DFT results

With DD-PBE0 on HSE06 geometries, we obtain for Mo on Zn's site in wurtzite ZnO [P63mc] (charge +3, spin 1/2, about Cs symmetry, nucleus: Mo with 5 O at 1.79 to 2.16 Å, part of the defect and with the most spin) (remark: not checked against measurements) an eQV_zz/h for ⁹⁵Mo of -5.64 MHz.
Calculations on the vacancy–Mo complex (V_In–Mo_In) in bixbyite In2O3 [No. 206] (charge +1, spin 1/2, on the In site with 6 O at a mean 2.18 Å and the In site with 6 O at a mean 2.19 Å, about C1 symmetry, nucleus: Mo with 6 O at 1.75 to 2.20 Å, part of the defect, 5.45 Å from the atom with the most spin) with r2SCAN on HSE06 geometries (remark: not checked against measurements; this charge is never the stable one) yield an eQV_zz/h for ⁹⁵Mo of -6.65 MHz.